Calculated properties

When a free-standing (001) film of 6 cation layers cut from monoclinic (P21/c) Hf0.5Zr0.5O2 (Hf and Zr in alternate planes, 2×1 cell, bare, doped with 1 Zn for Hf and 1 O vacancy per 53 Å² cell, dopants in the second cation layer at the face with the lower vacuum level before doping) is calculated with r2SCAN on r2SCAN+rVV10 geometries (remark: the same calculation in r2SCAN+rVV10 missed its lab check), the segregation energy from the film's middle (negative if favorable) is -0.546 eV per Zn.